{"compound": "SrNiGe2", "space_group": "Cmcm", "method": "r2SCAN", "longest distance from Ge to its first shell of neighbours [Å]": 2.567}